First-principles data

When ZnPtNbLi (space group F-43m, #216) is calculated with LDA, the elastic tensor component C44 is 136.7 GPa, the Poisson's ratio from the Hill-averaged bulk and shear moduli is 0.308, the longitudinal acoustic velocity (polycrystalline average) is 5.261 km s⁻¹, the polycrystalline transverse sound velocity is 2.772 km s⁻¹ and the Debye temperature from elastic wave velocities is 383.8 K.